First-principles data

| formula | space group | system | theory | remark | result | experiment |
|---|---|---|---|---|---|---|
| InAlO3 | R32 | -2% biaxial strain in the (10-10) plane | SevenNet-l3i5+D3(BJ) (machine-learned potential) | - | E_strained − E_unstrained 8.602 meV/atom; mean biaxial stress (tension positive) -6.497 GPa | - |
| GaLuO3 (gallium lutetium oxide) | R-3 | - | DFT (PBEsol) | doubtful | hole eff. mass (directional harmonic avg.) 1.679 m_0 | - |
| Cs2AgBiBr6 | Fm-3m | -2.4% biaxial strain in the (001) plane, other dimensions held | PET-MAD-S 1.6 (machine-learned potential) | - | E_strained − E_unstrained 7.877 meV/atom; mean biaxial stress (tension positive) -1.580 GPa | - |
| hexagonal AlYO3 | P63/mmc | - | r2SCAN+rVV10 | doubtful: it includes the strain energy of another functional's geometry | energy per atom referenced to the I4/mcm structure 87.56 meV/atom | - |
| Al3Ga2N4As | R3m | - | PET-OMAD-S (machine-learned potential) | - | E_f -0.72 eV per atom | - |
| NaBe2Ge2 | P4/nmm | - | PET-OMAD-S (machine-learned potential) | - | arithmetic mean of the Voigt and Reuss shear moduli 38.88 GPa; isotropic Young's modulus in the Voigt–Reuss–Hill (VRH) scheme 97.86 GPa; elastic stiffness coefficient c11 116.9 GPa; elastic stiffness coefficient c12 45.57 GPa; elastic stiffness coefficient c13 32.43 GPa; elastic stiffness coefficient c33 155.4 GPa | - |
| ordered GaP0.25As0.75 | P3m1 | at 3 GPa | DFT (PBE) | - | lattice constant a 3.951 angstrom; lattice constant c 13.03 angstrom; crystallographic density Dx 5.039 g/cm³; ⟨dNN⟩ 2.413 angstrom; minimum distance from Ga to its nearest neighbors 2.367 angstrom; longest Ga bond length in the first coordination shell 2.461 angstrom | - |
| Li7TaO6 | R3 | +1.5% biaxial strain in the (0001) plane, other dimensions held | DFT (PBEsol) | doubtful: the differences between the cells may be largely numerical noise or rounding | hole eff. mass (directional harmonic avg.) 1.166 m_0 | - |
| Zr2HfO6 (zirconium hafnium oxide) | I4/mmm | at 3 GPa | DFT (r2SCAN) | - | dilatation ΔV/V -1.100 % | - |
| ZnCd2WN4 (zinc cadmium tungsten nitride) | Pc | +0.75% biaxial strain in the (001) plane | DFT (r2SCAN) | - | electron effective mass 0.75 m_0 | - |
| Ti2Zr2CN3 | R3m | - | DFT (r2SCAN) | - | lattice constant a 3.152 angstrom; lattice constant c 30.77 angstrom; crystallographic density Dx 6.251 g/cm³; ⟨dNN⟩ 2.199 angstrom | - |
| rhombohedral GeTe | - | - | PBE0 | - | theoretical electronic band gap 1.42 eV | optical gap = 0.8 eV (crystalline, approximate absorption edge, probably Burstein-shifted above the true gap) |
| LaSc4InN6 (lanthanum scandium indium nitride) | C2/m | - | DFT (r2SCAN) | - | crystallographic density Dx 5.548 g/cm³; ⟨dNN⟩ 2.213 angstrom; lattice constant a 5.682 angstrom; b-axis lattice constant 10.16 angstrom; lattice constant c 5.664 angstrom; angle β between the conventional lattice vectors a and c 108.6 deg | - |
| Ta2O5 (tantalum oxide) | Pbam | - | SevenNet-0 (machine-learned potential) | - | energy per atom referenced to the I4/mmm structure -37.93 meV/atom | - |
| Sn4S3Se | Cmmm | - | DFT (PBEsol) | - | lattice constant a 8.190 angstrom; b-axis lattice constant 11.59 angstrom; lattice constant c 4.100 angstrom; crystallographic density Dx 5.547 g/cm³; ⟨dNN⟩ 2.877 angstrom; minimum distance from S to its nearest neighbors 2.856 angstrom | - |
| MnCdSeTe | I-4m2 | on the lattice of CdZnSeTe | DFT (PBE) | - | ⟨dNN⟩ 2.625 angstrom; mean distance d_avg of the 4 nearest atoms from the Mn site 2.624 angstrom | - |